compound & system & theory & remark & ¹⁷O C_Q [MHz] \\
\hline
amorphous InGaZnO$_{4}$ quenched at 3 K/ps & O atom (bonded to 1 In, 1 Ga and 1 Zn at 1.87 to 2.10 Å), quenched structure 8, no defects & LAK on r2SCAN geometries & such values missed their lab check; a learned potential made the glass & -4.38 \\